Computed values

rhombohedral Mg2CdHg4Te7 (R3m)
functional: HSE
E_f: -0.5 eV per atom

rhombohedral TaCo3 (R-3m)
functional: BEEF-vdW
E_f: -0.2 eV per atom

monoclinic CoPtPd2Si4 (Pm)
functional: vdW-DF-cx
remark: doubtful: it includes the strain energy of another functional's geometry
E_f: -0.6 eV per atom

trigonal AgPdAu2In (P3m1)
functional: GGA-PBEsol
E_f: -0.1 eV per atom

LaOs2Cd2C (P4/mmm)
functional: DFT-LDA
E_f: 0.1 eV per atom

hexagonal ordered W0.25Mo0.75Se2 (P-6m2)
functional: r2SCAN+D3(BJ)
E_f: -0.7 eV per atom

La2AlSi (Amm2)
functional: r²SCAN
E_f: -0.6 eV per atom

PbN3Cl (P21/m)
functional: PET-OMAD-S (machine-learned potential)
E_f: -0.2 eV per atom

cubic TaPdCuIn (F-43m)
functional: MS-PBEl
E_f: -0.1 eV per atom

tetragonal Fe6GaTl (P4/mmm)
functional: LAK
remark: doubtful: it includes the strain energy of another functional's geometry
E_f: 0.3 eV per atom

cubic Zn6NSbBi2 (Fm-3m)
functional: r²SCAN
E_f: 0.3 eV per atom

orthorhombic BaPb4Se5 (Immm)
functional: r²SCAN
E_f: -1.0 eV per atom

hexagonal Mg3RuPd2Ge3 (P-62m)
functional: TM
remark: doubtful: it includes the strain energy of another functional's geometry
E_f: -0.5 eV per atom

orthorhombic Ca2LaIr (Cmcm)
functional: GGA-PBEsol
E_f: -0.4 eV per atom

orthorhombic CaPbSn2Te4 (Imma), Imma configuration, 46% heteroatomic pairs
functional: r²SCAN
E_f: -0.7 eV per atom

tetragonal Cu2ZnGeSe4 (I-4)
functional: SG4
E_f: -0.3 eV per atom

BaCaMn4P4 (Pm)
functional: HSE
remark: doubtful: it includes the strain energy of another functional's geometry
E_f: -0.3 eV per atom

trigonal HfWS2Te2 (P3m1)
functional: RPA@r2SCAN
E_f: -0.7 eV per atom

Ga4B2P5Sb (P3m1)
functional: r²SCAN
E_f: -0.1 eV per atom

trigonal In3TiSn2N2 (P3m1)
functional: r²SCAN
E_f: -0.1 eV per atom

orthorhombic Re5In (Cmmm)
functional: optB88-vdW
E_f: 0.4 eV per atom

trigonal In2Al4As3Bi3 (P3m1)
functional: GGA-PBEsol
E_f: -0.1 eV per atom

monoclinic B4N2PAs (Cm)
functional: PET-OMat-S (machine-learned potential)
E_f: -0.1 eV per atom

monoclinic ZnSi2O5 (C2/c)
functional: r²SCAN
E_f: -2.6 eV per atom

MgTl2HfTe4 (P4/nbm)
functional: DFT-LDA
remark: doubtful: it includes the strain energy of another functional's geometry
E_f: -0.5 eV per atom

rhombohedral Sc2MnZrO6 (R3)
functional: BEEF-vdW
remark: doubtful: it includes the strain energy of another functional's geometry
E_f: -3.1 eV per atom

tetragonal Ti2MnIn (P4/mmm)
functional: MS-B86bl
E_f: -0.3 eV per atom

hexagonal ordered Na0.75Li0.25GaC (P-6m2)
functional: HSE
E_f: 0.4 eV per atom

orthorhombic Rb3TlNa2Li2Te4 (Fmm2)
functional: PET-OMat-S (machine-learned potential)
E_f: -0.9 eV per atom

orthorhombic TaW2Ga (Ama2)
functional: vdW-DF-cx
remark: doubtful: it includes the strain energy of another functional's geometry
E_f: 0.0 eV per atom

tetragonal Ba2Ni4Zn3Ga (P-4m2)
functional: r²SCAN
E_f: -0.1 eV per atom

trigonal Pb3Zn3S4Te2 (P3m1)
functional: BEEF-vdW
E_f: -0.5 eV per atom